Computed values

With HSE06 ΔSCF on r2SCAN+rVV10 geometries, we obtain for a surface Al atom (bonded to 3 O, and to C of the adsorbate; 0.4 Å above the adsorbate-free surface's top heavy atom) beside intact adsorbed GaMe3 on bare α-Al2O3 (0001) substrate (adsorption density 0.73 nm⁻²) (remark: its lab check passed, but had no case like this; its calibration, in a metal, may not carry over; at best metastable, as a reacted form is lower) a core-level Al 2p3/2 binding energy (from the vacuum level of the adsorbate-free surface, calibrated to one measured line) of 78.60 eV.